Calculated properties

We ran HSE06 on monoclinic vanadium ferrite (Fe2VO4) (space group C2/m) and found that its calculated energy gap is 1.46 eV.
We ran r2SCAN on monoclinic Ag4AlIn2 (space group Cm) and found that its Im ε_inter at ħω = 0.5 eV is 121, its Im ε_inter at ħω = 0.75 eV is 72, its Im ε_inter at ħω = 1 eV is 50, its Im ε_inter at ħω = 1.25 eV is 33, its Im ε_inter at ħω = 1.5 eV is 26 and its Im ε_inter at ħω = 2 eV is 19.
When YbNiC2 (space group Amm2) is calculated with r2SCAN, the net magnetic moment μ is 0.09 Bohr magnetons per atom.
We ran r2SCAN on tetragonal Cu4Ga2MnTi (space group P4/mmm) and found that its net magnetic moment μ is 0.51 Bohr magnetons per atom.
We ran r2SCAN on tetragonal AgAu2BaSi (space group P4/mmm) and found that its Im ε_inter at ħω = 0.5 eV is 6.3, its Im ε_inter at ħω = 0.75 eV is 6.7, its Im ε_inter at ħω = 1 eV is 6.5, its Im ε_inter at ħω = 1.25 eV is 7.0, its Im ε_inter at ħω = 1.5 eV is 8.5 and its Im ε_inter at ħω = 2 eV is 9.9.
When monoclinic As4Pd4Ti2Zr (space group Pm) is calculated with HSE06, the calculated energy gap is 0.00 eV.
When monoclinic CsGeOSe2Tl (space group C2/m) is calculated with r2SCAN+rVV10, the zz component of the Ge electric-field-gradient tensor in its principal axis system is 8.86 ×10²¹ V/m², the Ge-site field-gradient asymmetry parameter is 0.24, the abs(CQ) for Ge is 42.0 MHz, the maximum germanium nuclear quadrupole resonance (NQR) frequency is 6.97 MHz, the zz component of the O electric-field-gradient tensor in its principal axis system is 9.09 ×10²¹ V/m² and the O-site field-gradient asymmetry parameter is 0.95.
We ran r2SCAN+rVV10 on tetragonal AgBHg2Se4 (space group I-4) and found that its E(VB) − E(VB−1) is 0.00 eV.
When cubic NbRuTa2 (space group Fm-3m) is calculated with r2SCAN, the plasma frequency is 5.72 eV, the RMS Fermi velocity is 6.01 ×10⁵ m/s and the resistivity–mean free path product (ρλ) is 9.73 ×10⁻¹⁶ Ω m².
We ran r2SCAN on hexagonal Ga3ScTi5 (space group P6_3/mcm) and found that its abs(CQ) for Ga is 12.6 MHz and its maximum gallium nuclear quadrupole resonance (NQR) frequency is 6.96 MHz.
When tetragonal AuIn8La2 (space group P4/mmm) is calculated with r2SCAN, the reflectance (λ = 450 nm) is 64 %, the reflectance (λ = 550 nm) is 70 %, the reflectance (λ = 633 nm) is 71 % and the reflectance (λ = 650 nm) is 71 %.
When BaZn2Si2 (space group I4/mmm) is calculated with r2SCAN, the g(EF) is 0.16 per eV per atom.